We ran r2SCAN on Sb occupying Si sites at the coincidence-lattice interface of tetragonal MoSi$_{2}$(110) against N-terminated TiN(111) (most stable site, one solute atom per 0.71 nm², matched at 4:9 surface cells, rotated by 0.1°, TiN strained by 0.9% and 0.6%) (remark: an idealized interface, with no sites tried inside the TiN) and found that its shortest Sb-Si distance from the solute is 2.70 Å, its shortest Sb-Mo distance from the solute is 2.71 Å, its shortest Sb-N distance from the solute is 3.03 Å, its Sb solute charge from Bader analysis is 0.08 e and its V$_{Voronoi}$ of the Sb solute is 18.8 Å³.